Relaxed structures from a DFT study of Zn on Al's site at the Al core of the 90° Shockley partial in AlAs (F-43m)

They can include metastable forms and reference structures, such as a clean host or a free molecule. Learned potentials proposed many of the starting structures, and made any amorphous part.

The defect in the dipole's cell (Al287As288Zn, charge +1), relaxed in r2SCAN:
576
Lattice="19.6482 -19.728 0.0167 22.0094 19.728 -0.0284 0 0 16.0645" pbc="T T T"
As 20.438 -16.855 0.014
Al 22.735 -16.021 0.019
As 15.68 -13.559 0.012
As 22.632 -13.561 0.01
Al 18.007 -12.736 0.012
As 10.989 -10.268 0.024
As 17.978 -10.273 0.007
Al 20.301 -9.452 0.004
As 27.228 -6.995 -0.001
Al 29.538 -6.212 0.019
Al 8.627 -6.116 0.018
As 29.605 -3.745 0.015
As 8.553 -3.646 0.021
Al 3.823 -2.864 0.015
Al 1.111 0.418 0.019
As 35.474 2.831 0.01
Al 23.516 3.716 -0.012
Al 37.8 3.707 -0.012
As 30.65 6.117 0.039
As 16.735 6.185 -0.003
As 23.631 6.174 -0.004
Al 19.038 6.993 -0.006
Al 25.962 6.992 0.003
Al 32.988 6.97 0.005
As 12.155 9.428 -0.012
As 19.062 9.446 0.003
As 26.003 9.458 0
Al 14.458 10.22 0.025
Al 21.364 10.279 -0.005
Al 28.331 10.286 0.013
As 21.325 12.74 -0.008
As 28.312 12.757 -0.003
Al 16.722 13.482 -0.004
Al 23.634 13.567 -0.01
As 23.52 16.027 -0.021
Al 18.887 16.828 -0.022
As 3.456 -0.416 0.083
Al 8.029 0.43 0.061
Al 30.633 3.636 0.099
As 14.431 12.665 0.072
Al 31.922 -3.019 0.229
As 32.479 -0.61 0.744
As 34.78 -0.618 1.75
Al 11.091 0.656 1.821
As 12.257 -3.606 1.89
As 28.852 -0.472 1.938
Al 24.367 0.43 1.928
As 16.979 -16.845 2.015
Al 19.292 -16.016 2.021
As 19.174 -13.559 2.017
As 26.061 -13.517 1.995
Al 14.478 -12.764 2.022
Al 21.484 -12.736 2.016
As 14.476 -10.282 2.015
As 21.451 -10.278 2.01
As 28.334 -10.264 1.997
Al 16.814 -9.454 2.016
Al 30.651 -9.518 2.007
Al 9.825 -9.409 2.036
Al 23.756 -9.447 2.01
As 30.643 -7.085 2.012
As 16.858 -6.984 2.016
As 23.789 -6.99 2.004
As 9.838 -6.915 2.027
Al 19.196 -6.164 2.009
Al 26.097 -6.181 2.003
Al 12.19 -6.091 1.965
As 5.045 -3.664 2.031
As 19.331 -3.701 2.008
As 26.197 -3.719 1.995
Al 35.152 -3.05 2.017
Al 21.67 -2.863 1.996
Al 28.503 -2.931 2.013
Al 14.686 -2.844 1.977
As 15.1 -0.424 2.02
As 22.015 -0.412 1.976
Al 17.439 0.399 1.999
Al 39.325 0.432 1.971
As 4.23 2.872 2.007
As 17.727 2.859 1.987
As 24.688 2.879 1.985
As 10.927 3.039 1.97
Al 34.198 3.586 2.021
Al 20.043 3.697 1.992
Al 27.055 3.683 1.999
Al 6.485 3.768 1.978
Al 13.255 3.792 1.999
As 34.148 6.082 2.004
As 13.279 6.225 2.006
As 20.166 6.157 2.002
As 27.137 6.151 2.007
Al 8.703 7.029 1.964
Al 15.596 6.982 2.008
Al 22.478 6.997 2.003
Al 29.483 6.961 2.05
As 15.607 9.426 2.029
As 29.512 9.446 2.022
As 22.519 9.46 2.005
Al 17.905 10.249 2.011
Al 24.838 10.29 2.006
As 17.868 12.703 2.014
As 24.815 12.757 2.001
Al 20.158 13.545 2.001
Al 27.137 13.595 2.006
As 20.041 16.005 1.987
Al 22.329 16.848 1.985
As 21.997 19.303 1.988
Al 32.934 -6.307 2.121
Al 7.371 -2.791 2.061
Al 4.665 0.431 2.059
As 7.071 -0.332 2.182
As 31.764 2.784 2.153
As 32.892 -3.871 2.265
Al 31.081 0.414 2.476
As 11.807 -0.441 3.849
As 38.12 -0.425 3.921
Al 27.701 0.419 3.893
Al 35.741 0.417 3.887
As 20.444 -16.854 4.027
Al 22.742 -16.022 4.035
As 15.677 -13.568 4.024
As 22.628 -13.568 4.025
Al 18.005 -12.744 4.023
Al 24.922 -12.737 4.022
As 10.99 -10.279 4.037
As 17.981 -10.282 4.019
As 24.883 -10.287 4.016
Al 20.302 -9.458 4.017
Al 27.183 -9.487 4.01
Al 13.317 -9.413 4.019
As 20.345 -6.997 4.011
As 27.184 -7.048 4.012
As 13.341 -6.923 4.002
Al 29.5 -6.336 4.02
Al 22.66 -6.163 4.01
Al 15.7 -6.133 4.021
Al 8.679 -6.03 4.041
As 29.492 -3.917 4.004
As 36.286 -3.773 4.047
As 15.799 -3.664 4.024
As 22.788 -3.704 4.001
Al 3.799 -2.872 4.029
Al 18.182 -2.862 4.01
Al 25.105 -2.876 3.999
Al 11.168 -2.836 3.957
As 3.462 -0.418 4.019
As 18.525 -0.412 4.034
As 25.4 -0.421 3.967
Al 1.133 0.422 4
Al 14.104 0.434 4.05
Al 20.885 0.421 3.998
As 28.21 2.842 4.028
As 14.323 2.885 3.991
As 21.19 2.873 3.996
As 35.452 2.858 4.009
As 7.546 3.026 4.02
Al 16.632 3.696 4.003
Al 23.525 3.709 3.993
Al 37.796 3.699 3.988
Al 9.822 3.847 4.03
As 16.717 6.151 4.016
As 23.641 6.173 4.005
As 9.844 6.274 3.978
Al 12.152 7.029 4.013
Al 19.023 6.974 4.01
Al 25.971 6.999 4.011
Al 32.989 6.957 4.02
As 19.053 9.43 4.015
As 12.148 9.462 4.016
As 26.018 9.472 4.011
Al 14.465 10.21 4.045
Al 21.355 10.269 4.012
Al 28.35 10.314 4.023
As 21.318 12.73 4.008
As 28.356 12.801 4.011
Al 16.723 13.497 4.03
Al 23.624 13.558 4.006
As 23.504 16.017 3.994
Al 18.884 16.849 3.985
As 8.697 -3.51 4.051
Al 30.62 3.628 4.149
As 30.645 6.109 4.082
As 14.449 12.645 4.088
Al 31.703 -3.044 4.267
Al 8.03 0.633 4.305
As 31.19 -0.624 4.801
Al 10.331 0.627 5.474
As 28.877 -0.616 5.774
As 34.811 -0.481 5.928
Al 39.307 0.42 5.939
As 16.958 -16.855 6.027
Al 19.279 -16.028 6.034
As 19.165 -13.57 6.034
As 26.055 -13.516 6.047
Al 14.514 -12.728 6.034
Al 21.477 -12.746 6.034
As 14.493 -10.258 6.023
As 21.443 -10.287 6.027
As 28.332 -10.258 6.024
Al 23.748 -9.458 6.022
Al 30.645 -9.495 6.043
Al 9.828 -9.412 6.045
Al 16.828 -9.447 6.025
As 16.871 -6.985 6.014
As 23.775 -7.004 6.02
As 9.84 -6.919 6.044
Al 19.206 -6.165 6.016
Al 26.082 -6.21 6.021
Al 12.19 -6.081 6.031
As 26.158 -3.759 6.015
As 5.006 -3.705 6.03
As 19.341 -3.705 6.005
As 12.25 -3.59 6.042
Al 28.467 -3.037 6.001
Al 21.677 -2.865 6.009
Al 35.128 -2.946 6.037
Al 7.315 -2.817 6.047
As 22.021 -0.416 5.997
Al 24.344 0.442 5.988
As 4.207 2.875 6.037
As 17.743 2.863 6.013
As 24.671 2.889 6.009
As 10.975 2.956 5.966
Al 20.059 3.695 6.008
Al 27.026 3.705 6.013
Al 13.261 3.751 6.005
As 13.286 6.195 6.005
As 20.168 6.156 6.016
As 27.128 6.168 6.025
As 34.196 6.159 6.027
Al 8.7 7.031 6.001
Al 15.594 6.978 6.029
Al 22.481 6.989 6.014
As 15.609 9.423 6.05
As 22.516 9.451 6.018
As 29.508 9.461 6.037
Al 17.909 10.239 6.025
Al 24.834 10.275 6.019
As 17.879 12.689 6.026
As 24.8 12.738 6.013
Al 20.161 13.553 6.014
Al 27.119 13.566 6.015
As 20.042 16.016 5.997
Al 22.331 16.856 6.001
As 22.015 19.315 5.977
As 30.641 -7.058 6.05
Al 32.944 -6.298 6.108
Al 14.667 -2.806 6.053
As 6.748 -0.414 6.125
Al 4.473 0.415 6.076
Al 17.376 0.416 6.056
Al 34.275 3.696 6.052
Al 6.47 3.765 6.055
Al 29.471 6.982 6.065
As 32.91 -3.858 6.195
As 14.988 -0.355 6.173
As 31.942 2.834 6.173
Al 32.596 0.456 6.488
As 10.202 -0.413 7.732
As 25.558 -0.414 7.936
Al 27.941 0.424 7.907
Al 35.968 0.398 7.889
As 20.429 -16.857 8.047
As 15.68 -13.561 8.045
As 22.628 -13.562 8.045
Al 18.008 -12.74 8.044
Al 24.913 -12.696 8.041
As 17.981 -10.278 8.036
As 24.894 -10.247 8.035
Al 20.302 -9.454 8.036
Al 13.325 -9.435 8.035
Al 27.2 -9.442 8.029
As 13.37 -6.961 8.015
As 20.344 -6.992 8.029
As 27.226 -6.99 8.033
Al 15.722 -6.158 8.024
Al 22.661 -6.16 8.028
As 36.281 -3.796 8.024
As 15.856 -3.7 8.013
As 22.795 -3.696 8.019
As 29.605 -3.743 8.047
Al 3.814 -2.866 8.05
Al 18.217 -2.875 8.019
Al 25.116 -2.861 8.016
Al 10.836 -2.797 7.952
As 18.591 -0.432 7.999
As 38.273 -0.434 7.98
Al 20.907 0.424 7.996
As 35.474 2.831 8.043
As 7.622 2.88 8.025
As 21.196 2.876 8.018
As 28.24 2.863 8
As 14.404 3.018 8.018
Al 23.525 3.716 8.019
Al 37.801 3.705 8.021
Al 9.87 3.783 7.977
Al 16.691 3.761 8.025
As 9.848 6.223 7.992
As 16.754 6.201 8.035
As 23.633 6.174 8.027
Al 12.154 6.996 8.014
Al 19.051 7.004 8.028
Al 25.963 6.989 8.035
Al 32.988 6.969 8.038
As 12.152 9.432 8.021
As 19.067 9.455 8.036
As 25.999 9.453 8.032
Al 21.368 10.284 8.027
Al 28.326 10.276 8.046
As 21.325 12.743 8.024
As 28.299 12.742 8.03
Al 16.722 13.483 8.028
Al 23.632 13.567 8.022
As 23.514 16.026 8.012
Al 18.888 16.829 8.011
Al 22.724 -16.022 8.055
As 10.989 -10.27 8.057
Al 29.537 -6.21 8.051
Al 8.61 -6.133 8.055
As 8.518 -3.675 8.059
As 3.443 -0.418 8.119
Al 1.104 0.416 8.054
Al 7.914 0.406 8.102
Al 30.633 3.635 8.13
As 30.649 6.117 8.071
Al 14.457 10.221 8.059
As 14.431 12.667 8.104
Al 31.923 -3.018 8.261
Al 13.969 0.62 8.263
As 32.479 -0.609 8.777
Al 11.654 0.619 9.408
As 34.781 -0.617 9.783
As 12.265 -3.578 9.897
As 26.061 -13.525 10.03
As 14.476 -10.284 10.049
As 21.45 -10.278 10.044
As 28.332 -10.264 10.029
Al 16.816 -9.46 10.044
Al 30.647 -9.513 10.038
Al 23.755 -9.445 10.045
As 30.641 -7.081 10.045
As 16.864 -6.994 10.039
As 23.787 -6.987 10.038
Al 19.199 -6.168 10.037
Al 26.095 -6.178 10.037
Al 12.195 -6.066 9.989
As 19.34 -3.706 10.033
As 26.195 -3.715 10.028
Al 35.152 -3.049 10.05
Al 21.677 -2.861 10.024
Al 28.501 -2.929 10.046
Al 14.711 -2.826 10.002
As 28.847 -0.47 9.97
As 15.287 -0.43 10.036
As 22.041 -0.412 9.993
Al 17.561 0.408 10.035
Al 24.384 0.432 9.954
Al 39.33 0.432 10.009
As 4.222 2.868 10.04
As 10.968 2.944 9.966
As 17.771 2.869 10.029
As 24.694 2.882 10.019
Al 20.073 3.706 10.032
Al 27.059 3.685 10.031
Al 6.48 3.756 10.006
Al 13.234 3.809 10
As 34.148 6.081 10.037
As 13.295 6.241 10.034
As 20.178 6.165 10.036
As 27.14 6.153 10.039
Al 8.702 7.027 9.992
Al 15.605 6.993 10.042
Al 22.487 7.001 10.037
As 22.522 9.463 10.037
Al 17.91 10.255 10.045
Al 24.839 10.29 10.04
As 17.87 12.709 10.047
As 24.812 12.755 10.034
Al 20.16 13.548 10.034
Al 27.132 13.59 10.04
As 20.042 16.007 10.021
Al 22.33 16.849 10.02
As 22.003 19.305 10.032
As 16.978 -16.846 10.05
Al 19.291 -16.017 10.057
As 19.173 -13.56 10.052
Al 14.478 -12.765 10.055
Al 21.483 -12.737 10.052
Al 9.829 -9.404 10.069
As 9.845 -6.91 10.057
As 5.034 -3.673 10.063
Al 7.358 -2.798 10.1
Al 4.645 0.424 10.106
Al 34.197 3.586 10.054
Al 29.485 6.963 10.083
As 15.613 9.435 10.061
As 29.515 9.448 10.055
Al 32.934 -6.306 10.154
As 7.025 -0.349 10.242
As 31.763 2.785 10.186
As 32.892 -3.87 10.297
Al 31.078 0.414 10.508
As 11.819 -0.386 11.72
Al 27.701 0.42 11.928
Al 35.741 0.417 11.92
As 24.883 -10.288 12.049
Al 27.183 -9.487 12.041
Al 13.316 -9.407 12.048
As 20.343 -6.995 12.045
As 27.183 -7.048 12.045
As 13.341 -6.916 12.027
Al 22.658 -6.16 12.043
Al 15.707 -6.146 12.041
As 29.491 -3.916 12.037
As 15.82 -3.687 12.035
As 22.787 -3.7 12.036
Al 18.199 -2.865 12.036
Al 25.104 -2.873 12.033
Al 11.207 -2.761 11.965
As 25.398 -0.417 12.005
As 38.12 -0.424 11.955
Al 1.142 0.422 12.048
Al 14.126 0.398 11.998
Al 20.952 0.422 12.033
As 14.328 2.87 11.983
As 21.207 2.878 12.039
As 35.452 2.859 12.042
As 7.564 3.007 12.037
Al 16.627 3.69 12.027
Al 23.536 3.714 12.031
Al 37.796 3.699 12.023
Al 9.849 3.815 11.974
As 16.723 6.148 12.045
As 23.648 6.178 12.04
As 9.851 6.252 11.991
Al 12.15 7.035 12.029
Al 19.026 6.975 12.041
Al 25.977 7.004 12.045
As 19.055 9.431 12.047
As 12.147 9.467 12.044
As 26.023 9.476 12.044
Al 21.357 10.271 12.045
As 21.319 12.731 12.041
As 28.364 12.808 12.042
Al 23.626 13.559 12.039
As 23.506 16.018 12.03
Al 18.884 16.85 12.019
As 20.446 -16.854 12.064
Al 22.745 -16.024 12.069
As 15.677 -13.568 12.058
As 22.629 -13.569 12.06
Al 18.005 -12.743 12.057
Al 24.924 -12.738 12.052
As 10.991 -10.277 12.069
As 17.98 -10.281 12.052
Al 20.301 -9.456 12.051
Al 29.499 -6.336 12.053
Al 8.689 -6.015 12.067
As 36.286 -3.772 12.08
As 8.724 -3.497 12.072
Al 3.802 -2.873 12.064
As 3.474 -0.418 12.084
As 18.629 -0.427 12.056
As 28.21 2.843 12.063
As 30.646 6.111 12.115
Al 32.99 6.959 12.052
Al 14.465 10.212 12.075
Al 28.354 10.32 12.054
As 14.449 12.647 12.121
Al 16.724 13.499 12.063
Al 30.62 3.629 12.182
Al 31.702 -3.043 12.3
Al 8.062 0.612 12.325
As 31.187 -0.624 12.834
Al 10.409 0.667 13.396
As 28.875 -0.617 13.808
As 16.869 -6.982 14.048
As 26.156 -3.758 14.049
As 19.34 -3.704 14.044
Al 28.465 -3.037 14.034
Al 21.678 -2.863 14.046
As 34.808 -0.482 13.959
As 15.104 -0.424 14.046
Al 17.446 0.397 14.033
Al 24.351 0.443 14.034
Al 39.306 0.421 13.973
As 17.729 2.857 14.045
As 24.674 2.891 14.048
As 10.971 2.987 13.963
Al 20.047 3.694 14.042
Al 27.028 3.708 14.049
Al 13.258 3.759 13.977
As 13.286 6.202 14.019
As 20.168 6.155 14.049
Al 8.71 7.021 14.013
Al 22.481 6.99 14.047
As 24.806 12.742 14.046
Al 20.162 13.553 14.047
Al 27.127 13.572 14.045
As 20.043 16.016 14.031
Al 22.332 16.856 14.035
As 22.012 19.315 14.015
As 16.96 -16.854 14.06
Al 19.281 -16.026 14.068
As 19.165 -13.567 14.068
As 26.063 -13.521 14.075
Al 14.513 -12.724 14.066
Al 21.477 -12.744 14.066
As 14.492 -10.254 14.053
As 21.443 -10.285 14.061
As 28.336 -10.266 14.051
Al 23.747 -9.456 14.054
Al 30.647 -9.497 14.074
Al 9.83 -9.406 14.077
Al 16.827 -9.444 14.059
As 30.641 -7.06 14.083
As 23.773 -7.002 14.053
As 9.847 -6.91 14.072
Al 32.943 -6.298 14.14
Al 19.204 -6.163 14.052
Al 26.082 -6.21 14.054
Al 12.194 -6.066 14.055
As 5.022 -3.698 14.062
As 12.264 -3.572 14.057
Al 35.127 -2.946 14.069
Al 7.34 -2.823 14.064
Al 14.695 -2.839 14.061
As 22.031 -0.415 14.056
Al 4.524 0.419 14.127
As 4.226 2.874 14.068
Al 34.275 3.697 14.085
Al 6.49 3.762 14.065
As 27.13 6.171 14.06
As 34.196 6.161 14.059
Al 15.593 6.98 14.051
Al 29.473 6.986 14.098
As 15.609 9.424 14.08
As 22.518 9.453 14.051
As 29.511 9.466 14.069
Al 17.91 10.239 14.056
Al 24.836 10.279 14.051
As 17.879 12.689 14.059
As 32.909 -3.858 14.228
As 6.821 -0.414 14.186
As 31.942 2.835 14.206
Al 32.595 0.456 14.52
As 10.462 -0.343 15.793
Al 27.94 0.423 15.944
Al 35.964 0.398 15.92
As 13.367 -6.957 16.044
Al 10.89 -2.8 16.002
As 25.558 -0.415 15.981
As 38.267 -0.436 16.01
Al 20.883 0.422 16.044
As 28.24 2.863 16.034
As 14.311 3.02 16.032
Al 16.63 3.741 16.048
Al 9.858 3.803 15.967
As 9.852 6.235 16.022
Al 12.163 6.992 16.036
Al 24.917 -12.696 16.066
As 24.896 -10.248 16.064
Al 13.325 -9.433 16.066
Al 27.204 -9.448 16.057
As 20.341 -6.989 16.065
Al 15.72 -6.157 16.061
Al 22.659 -6.16 16.063
As 36.28 -3.798 16.056
As 15.852 -3.698 16.055
As 22.793 -3.696 16.057
Al 18.212 -2.873 16.055
Al 25.115 -2.862 16.051
As 18.556 -0.426 16.053
Zn 14.463 0.658 16.057
As 7.629 2.886 16.056
As 21.184 2.874 16.052
